Compound  Symmetry  Theory  Heat of formation [eV atom⁻¹]
PtPb4  P4/nbm  r2SCAN  -0.2
Hf3 In1 Mn2  P4/mmm  r2SCAN  -0.1